Compound, System, Method, Remark, Result
the gas-phase abstraction WH2Cp2 + CH3 → WHCp2 + CH4, -, PBE0-D3(BJ)//ωB97X-D3(BJ), the same calculation in ωB97M-V missed its lab check on activation energies; strong spin-orbit coupling is left out, "activation enthalpy at 298 K (from separated reactants, doublet path) 1.2 kJ/mol"
gas-phase reaction AsH2(NEt2) → AsH + HNEt2, -, PBE0-D3(BJ), not checked against measurements; the products need a change of spin, activation enthalpy at 298 K (one step) 163.4 kJ/mol; activation entropy at 298 K and 1 bar (one step) -2 J/(mol K)
gas-phase reaction Al(CH3)BrCl → AlBr + CH3Cl, -, optB88-vdW//PBE0-D3(BJ), the same calculation in ωB97M-V missed its lab check on main-group barriers, activation enthalpy at 298 K (one step) 373.0 kJ/mol
gas-phase reaction SiHMe(OEt)2 + H2O → SiMe(OH)(OEt)2 + H2, -, ωB97M(2)//PBE0-D3(BJ), not checked against measurements; the barrier from the reactants' complex may be much higher, "activation enthalpy at 298 K (one step, from separated reactants) 134.6 kJ/mol"
the gas-phase abstraction Ti(N(CH3)2)4 + CH3 → Ti(CH3NCH2)(N(CH3)2)3 + CH4, -, PBE0-D3(BJ)//ωB97X-D3(BJ), the same calculation in ωB97M-V missed its lab check on activation energies, "activation enthalpy at 298 K (from separated reactants, doublet path) 14.7 kJ/mol"
gas-phase reaction Zn(NHtBu)2 → Zn(NH2)(NHtBu) + Me2C=CH2, -, CCSD(T)//PBE0-D3(BJ), not checked against measurements, activation enthalpy at 298 K (one step) 271.6 kJ/mol
gas-phase reaction Mo(CO)5 + Si(OH)(CH3)(OSiH3)2 → MoH(OSi(CH3)(OSiH3)2)(CO)5, second reactant: a molecular model of a silanol beside a methyl; surface modeled: a low-k organosilicate, ωB97M-V//ωB97X-D3(BJ), not checked against measurements, "activation enthalpy at 298 K (from separated reactants, singlet path) 62.8 kJ/mol"
gas-phase reaction NbCl5 + SiH4 → NbHCl4 + SiH3Cl, -, CCSD(T)//PBE0-D3(BJ), not checked against measurements, "activation enthalpy at 298 K (one step, from separated reactants) 72.5 kJ/mol"
gas-phase reaction WO2(OiPr)2 → WO2H(OiPr) + Me2CO, -, PBE0-D3(BJ), not checked against measurements, activation enthalpy at 298 K (one step) 179.1 kJ/mol; activation entropy at 298 K and 1 bar (one step) -2 J/(mol K)
formation of WF4 and HF from WF5 and a free H atom via gas-phase abstraction, -, ωB97M-V//ωB97X-D3(BJ), this method missed its lab check on activation energies; spin-contaminated; strong spin-orbit coupling is left out, "activation enthalpy at 298 K (from separated reactants, singlet path) 62.5 kJ/mol"
gas-phase reaction AlH(CH3)Cl → Al(CH2)Cl + H2, -, PBE0-D3(BJ), the same calculation in ωB97M-V missed its lab check on main-group barriers; the saddle lies below the separated products, activation enthalpy at 298 K (one step) 301.7 kJ/mol; activation entropy at 298 K and 1 bar (one step) -12 J/(mol K)
gas-phase reaction CH3CH2I → C2H4 + HI, -, PBE0-D3(BJ), the same calculation in ωB97M-V missed its lab check on main-group barriers, activation enthalpy at 298 K (one step) 213.6 kJ/mol; activation entropy at 298 K and 1 bar (one step) 9 J/(mol K)
the gas-phase abstraction Al(CH3)2Cl + Cl → Al(CH2)(CH3)Cl + HCl, -, CCSD(T)//ωB97X-D3(BJ), the same calculation in ωB97M-V missed its lab check on activation energies; the saddle lies below the separated products, "activation enthalpy at 298 K (from separated reactants, doublet path) -27.8 kJ/mol"
Mo(N(CH3)2)3(SiH3) + HN(CH3)2 product channel of the gas-phase Mo(N(CH3)2)4 + SiH4 reaction, -, ωB97M-V//ωB97X-D3(BJ) (ωB97X-V for some structures), not checked against measurements, "activation enthalpy at 298 K (from separated reactants, singlet path) 117.7 kJ/mol"
oxidative addition reaction PtCl2(CO) + CH4 → PtH(CH3)Cl2(CO) in the gas phase, -, r2SCAN-D4//ωB97X-D3(BJ), the same calculation in ωB97M-V missed its lab check on activation energies, "activation enthalpy at 298 K (from separated reactants, singlet path) 47.3 kJ/mol"
gas-phase reaction ZnMe(NEtMe) → ZnHMe + MeN=CHMe, -, r2SCAN-D4//PBE0-D3(BJ), not checked against measurements, activation enthalpy at 298 K (one step) 152.7 kJ/mol